HfGe (Pnma); AM05; near-Fermi-level density of states (DOS, window half-width ≈ 0.4 eV): 0.273 states/eV per atom
Co9Al2Ga (Immm); DFT (PBEsol); near-Fermi-level density of states (DOS, window half-width ≈ 0.4 eV): 1.179 states/eV per atom; spin polarization P close to the Fermi level: -63.52 %; shear modulus (VRH average): 71.02 GPa; modulus of elasticity (Hill average): 191.1 GPa; highest Γ-point phonon frequency of the simulation cell: 367.8 cm⁻¹; largest local spin magnetic moment μ_spin: 1.711 μB
Fe₃GaZn₂ (P6/mmm), constrained to the Fe₃GaSn₂ lattice; DFT (LDA); near-Fermi-level density of states (DOS, window half-width ≈ 0.4 eV): 1.149 states/eV per atom; largest local spin magnetic moment μ_spin: 2.262 μB
BaLaAu₄ (Cmmm); DFT (r2SCAN); near-Fermi-level density of states (DOS, window half-width ≈ 0.4 eV): 0.563 states/eV per atom
AuPt₂ (C2/m); HSE12s; near-Fermi-level density of states (DOS, window half-width ≈ 0.4 eV): 0.779 states/eV per atom
TiNb₂CoIr₂Al₆ (Cmmm); DFT (r2SCAN); near-Fermi-level density of states (DOS, window half-width ≈ 0.4 eV): 0.363 states/eV per atom; highest Γ-point phonon frequency of the simulation cell: 401.1 cm⁻¹; enthalpy of mixing ΔH_mix from the Cmmm end members Ti₃CoIr₂Al₆ and Nb₃CoIr₂Al₆: -13.67 meV/atom
Cu3Au3Ga2 (Fmmm); PBEsol+D3(BJ); near-Fermi-level density of states (DOS, window half-width ≈ 0.4 eV): 0.314 states/eV per atom
IrCuAl₂ (Cmme); HISS; near-Fermi-level density of states (DOS, window half-width ≈ 0.4 eV): 0.052 states/eV per atom
YSc₂Rh₃Ni₆ (C2/m); DFT (PBEsol); near-Fermi-level density of states (DOS, window half-width ≈ 0.4 eV): 1.096 states/eV per atom; spin polarization P close to the Fermi level: -16.69 %; shear modulus (VRH average): 70.98 GPa; modulus of elasticity (Hill average): 186.7 GPa; highest Γ-point phonon frequency of the simulation cell: 269.8 cm⁻¹; largest local spin magnetic moment μ_spin: 0.331 μB
BaRhCoAs2 (F222); AM05; near-Fermi-level density of states (DOS, window half-width ≈ 0.4 eV): 0.793 states/eV per atom
Ba2SrMnReO8 (R3m); MGGAC; near-Fermi-level density of states (DOS, window half-width ≈ 0.4 eV): 0.331 states/eV per atom; spin polarization P close to the Fermi level: 99.98 %; largest local spin magnetic moment μ_spin: 2.148 μB
ZrTiB4 (P6/mmm), 1 + 1 superlattice; r2SCAN+SOC; near-Fermi-level density of states (DOS, window half-width ≈ 0.4 eV): 0.126 states/eV per atom; Drude ħω_p (rms average over x, y and z): 4.044 eV; bare in-plane plasma frequency ωp,ab: 4.210 eV; free-carrier plasma energy in the c direction: 3.689 eV; (ρλ)_avg over directions: 22.94 10⁻¹⁶ Ω m²; product of resistivity and electron mean free path in the ab plane: 20.56 10⁻¹⁶ Ω m²
Y2Ag3Pt3P2 (Fmm2); AM05; near-Fermi-level density of states (DOS, window half-width ≈ 0.4 eV): 0.406 states/eV per atom
Fe4AlGaB4 (C2/m); WC; near-Fermi-level density of states (DOS, window half-width ≈ 0.4 eV): 0.453 states/eV per atom; spin polarization P close to the Fermi level: -10.69 %; largest local spin magnetic moment μ_spin: 1.351 μB
IrRhPt₁₀ (C2/m); optB86b-vdW; near-Fermi-level density of states (DOS, window half-width ≈ 0.4 eV): 1.522 states/eV per atom
VCr (Pm-3m); r2SCAN+rVV10; near-Fermi-level density of states (DOS, window half-width ≈ 0.4 eV): 1.032 states/eV per atom; enthalpy of mixing ΔH_mix with respect to pure Im-3m vanadium and Im-3m chromium: -84.44 meV/atom
YPt2Pd (Cmmm); hybrid DFT (HSE06); near-Fermi-level density of states (DOS, window half-width ≈ 0.4 eV): 0.445 states/eV per atom
CoRh₃Se₈ (R-3m); v2-sregTM; near-Fermi-level density of states (DOS, window half-width ≈ 0.4 eV): 0.754 states/eV per atom
SnAs₄Se₇ (P-3m1), constrained to the SnSb₄Se₇ lattice; DFT (LDA); near-Fermi-level density of states (DOS, window half-width ≈ 0.4 eV): 0.312 states/eV per atom
antiperovskite Co3MgC (Pm-3m); WC; near-Fermi-level density of states (DOS, window half-width ≈ 0.4 eV): 0.999 states/eV per atom; spin polarization P close to the Fermi level: -23.46 %; largest local spin magnetic moment μ_spin: 0.293 μB
V2SnWS8 (Pmm2); DFT (PBEsol); near-Fermi-level density of states (DOS, window half-width ≈ 0.4 eV): 0.479 states/eV per atom; spin polarization P close to the Fermi level: 11.38 %; largest local spin magnetic moment μ_spin: 1.249 μB
Mg₃Zn₅Ge₄ (P-43m); DFT (r2SCAN); near-Fermi-level density of states (DOS, window half-width ≈ 0.4 eV): 0.120 states/eV per atom; highest Γ-point phonon frequency of the simulation cell: 274.8 cm⁻¹
BaSrIn2N2 (Imma); AM05; near-Fermi-level density of states (DOS, window half-width ≈ 0.4 eV): 0.211 states/eV per atom
Ti₃Nb₃W₂Al₄ (I4/mmm); TPSS; near-Fermi-level density of states (DOS, window half-width ≈ 0.4 eV): 0.760 states/eV per atom
In₂CuGa₃O₆ (C2/m), ε_biax = +3% in the (001) plane; DFT (r2SCAN); near-Fermi-level density of states (DOS, window half-width ≈ 0.4 eV): 0.200 states/eV per atom; strain-induced change in total energy: 19.85 meV/atom; mean in-plane stress (negative in compression): 8.221 GPa
Hf₆Nb₂WIn₃ (Cmmm); hybrid DFT (HSE06); near-Fermi-level density of states (DOS, window half-width ≈ 0.4 eV): 0.560 states/eV per atom
PdAlSn (F-43m); SCAN+rVV10; near-Fermi-level density of states (DOS, window half-width ≈ 0.4 eV): 0.311 states/eV per atom
La₂NdYPd₄ (Cm); hybrid DFT (HSE06); near-Fermi-level density of states (DOS, window half-width ≈ 0.4 eV): 0.559 states/eV per atom; spin polarization P close to the Fermi level: 3.09 %; largest local spin magnetic moment μ_spin: 2.902 μB
LuScAl₄S₈ (C2/m); hybrid DFT (HSE06); near-Fermi-level density of states (DOS, window half-width ≈ 0.4 eV): 0.258 states/eV per atom
Cu₂CdSnSe₂Te₂ (Fmm2); DFT (r2SCAN); near-Fermi-level density of states (DOS, window half-width ≈ 0.4 eV): 0.114 states/eV per atom
Ga₄Al₃N₄As₃ (R3m); DFT (r2SCAN); near-Fermi-level density of states (DOS, window half-width ≈ 0.4 eV): 0.074 states/eV per atom
SnBi₄O₇ (P-3m1); rVV10; near-Fermi-level density of states (DOS, window half-width ≈ 0.4 eV): 0.118 states/eV per atom; stiffness matrix element C11: 136.5 GPa; stiffness matrix element C12: 76.57 GPa; stiffness matrix element C13: 27.83 GPa; stiffness matrix element C33: 49.70 GPa; stiffness matrix element C44: 5.37 GPa